At the DFT (r2SCAN) level, Ruddlesden–Popper Rb2La2Ti3O10 shows an incompressibility of 101 GPa. At the DFT (r2SCAN) level, hexagonal KPtAs (P63/mmc, No. 194) (non-spin-polarized) shows an incompressibility of 54 GPa. At the DFT (PBE) level, cubic Li3TaSe4 (P-43m, No. 215) shows an incompressibility of 10 GPa. At the DFT (r2SCAN) level, full-Heusler Fe2TaGa (non-spin-polarized) shows an incompressibility of 244 GPa.